Calculated properties

- rocksalt MgSe (Fm-3m, No. 225): DD-r²SCANH calculated electronic band gap 3.23 eV [measured: MgSe (zincblende, F-43m): band gap = 4.0 eV]
- MoW3 (Immm, No. 71), (010) biaxial strain, ε = +2%: DFT (PBEsol) calculated electronic band gap 0.00 eV
- Nb6NiPt (Pm-3, No. 200): hybrid DFT (HSE06) formation energy -0.27 eV per atom
- akimotoite (MgSiO3): LDA (VWN) calculated electronic band gap 6.29 eV [measured: MgSiO3 (enstatite, Pbca): band gap = 8.8 eV (300 K, normal-incidence specular reflectance)]
- MgSnTe2 (R-3m, No. 166): hybrid DFT (HSE06) (remark: doubtful) calculated electronic band gap 0.28 eV
- ScRhTe (F-43m): DFT (r2SCAN) calculated electronic band gap 0.79 eV
- LiCo2IO6 (R3): r²SCAN+rVV10 calculated direct gap E_g,dir 1.243 eV
- AlGa2 (Fd-3m, No. 227): DFT (r2SCAN) crystal density 5.160 g/cm3, average nearest-neighbor distance 2.819 Å, unit-cell edge length a 7.539 Å, average nearest-neighbor distance at the 16-coordinate Al site 3.160 Å
- Hf2TiSe6 (R-3, No. 148): rVV10 Hill shear modulus 22.92 GPa, aggregate Young's modulus Y (VRH) 56.86 GPa, C11 109.3 GPa, C12 24.89 GPa, C13 13.00 GPa, C33 43.54 GPa
- ScAg3As2O8 (C2/m, No. 12): hybrid DFT (HSE06) calculated direct gap E_g,dir 2.931 eV
- YScAu2Ga2 (P-3m1, No. 164): PET-OMAD-S (machine-learned potential) (remark: without LO-TO splitting) highest phonon wavenumber at q = 0 (without LO–TO splitting) 222 cm^-1
- α-NaS (P-62m): DFT-LDA formation energy -1.01 eV per atom [measured: formation enthalpy = -397.06 kJ/mol for Na2S2, or -1.0288 eV/atom (β, single crystal, 298.15 K)]
- HgSb2Se2Cl2 (C2/m, No. 12), (001) in-plane biaxial strain of +2.4%, no out-of-plane cell relaxation: PBEsol+D3 calculated direct gap E_g,dir 1.029 eV
- sinoite (Si2N2O), (010) biaxial strain, ε = -3%: DFT (r2SCAN) calculated electronic band gap 6.14 eV
- rocksalt ScSe, (001) biaxial strain, ε = -1%: DFT (r2SCAN) (remark: without LO-TO splitting) highest phonon wavenumber at q = 0 (without LO–TO splitting) 254 cm^-1
- NbAl (Cmcm, No. 63): hybrid DFT (HSE06) electronic DOS in a window of about ±0.2 eV centered on the Fermi energy 0.226 states/eV per atom, average electron speed at the Fermi level 5.629 10⁵ m/s